Calculated properties

La₂Rh₂H₅ (space group No. 74) | DFT-r2SCAN | states at the Fermi level: 0.34 per eV per atom
SrMg₂InSi (space group No. 107) | DFT-r2SCAN | states at the Fermi level: 0.23 per eV per atom
HfZr₂Ni₂Pd₂As₄ (space group No. 6) | DFT-r2SCAN | states at the Fermi level: 0.11 per eV per atom
Ba4Sb3 (space group I-43d) | r2SCAN+rVV10 | states at the Fermi level: 1.10 per eV per atom
Ir₄PdAl₅ (space group No. 123) | DFT-r2SCAN | states at the Fermi level: 0.14 per eV per atom
Ga4BiAs3 (space group P-43m) | r2SCAN+rVV10 | states at the Fermi level: 0.001 per eV per atom
Ca6In5Al (space group Cmmm) | DFT-r2SCAN | states at the Fermi level: 0.42 per eV per atom
Ag3Ga2 (space group Pnma) | DFT-r2SCAN | states at the Fermi level: 0.30 per eV per atom
ScRhB₄ (space group No. 65) | DFT-r2SCAN | states at the Fermi level: 0.19 per eV per atom
Ti₄Ir₂Cu₃ (space group No. 164) | DFT-r2SCAN | states at the Fermi level: 0.40 per eV per atom
MnP-type molybdenum monoarsenide (space group No. 62) | DFT-r2SCAN | states at the Fermi level: 0.51 per eV per atom
RhPt4 (space group R-3m) | DFT-r2SCAN | states at the Fermi level: 1.26 per eV per atom